First-principles data

Task: estimate the PBE0-D3(BJ) result for the gas-phase reaction ReCp(CO)2(PF3) → ReCp(CO)2 + PF3 (remark: not checked against measurements).
Answer: bond dissociation enthalpy at 298 K 290.9 kJ/mol and reaction entropy at 298 K and 1 bar 170 J/(mol K)

Task: estimate the PBE0-D3(BJ) result for the gas-phase reaction ZrCl3(O2CH) → ZrCl3 + O2CH (remark: not checked against measurements).
Answer: bond dissociation enthalpy at 298 K 484.5 kJ/mol and reaction entropy at 298 K and 1 bar 171 J/(mol K)

Q: What does ωB97M(2)//PBE0-D3(BJ) give for the gas-phase reaction Pt(tfac)2 → Pt(tfac) + tfac (tfac: trifluoroacetylacetonato) (remark: not checked against measurements)?
A: The bond dissociation enthalpy at 298 K is 485.0 kJ/mol.

Task: estimate the CCSD(T)//PBE0-D3(BJ) result for the gas-phase reaction Ru(vtms)(CO)4 → Ru(CO)4 + SiMe3(vinyl) (vtms: vinyltrimethylsilane).
Answer: bond dissociation enthalpy at 298 K 133.7 kJ/mol

Q: What does CCSD(T)//PBE0-D3(BJ) give for the gas-phase reaction InF3 → InF2 + F (remark: not checked against measurements)?
A: The bond dissociation enthalpy at 298 K is 424.9 kJ/mol.

Q: What does CCSD(T)//PBE0-D3(BJ) give for the gas-phase reaction AlF3(C2H4) → AlF3 + C2H4?
A: The bond dissociation enthalpy at 298 K is 62.4 kJ/mol.

Q: What does ωB97M-V//PBE0-D3(BJ) give for the gas-phase reaction ZnH(SMe) → ZnH + SMe (remark: not checked against measurements)?
A: The bond dissociation enthalpy at 298 K is 327.5 kJ/mol, the Gibbs energy of reaction at 298 K and 1 bar is 287 kJ/mol, the Gibbs energy of reaction at 500 K and 1 bar is 258 kJ/mol and the Gibbs energy of reaction at 700 K and 1 bar is 230 kJ/mol.

Task: estimate the ωB97M(2)//PBE0-D3(BJ) result for the gas-phase reaction GeF(OH)3 → GeF(OH)2 + OH (remark: not checked against measurements).
Answer: bond dissociation enthalpy at 298 K 440.4 kJ/mol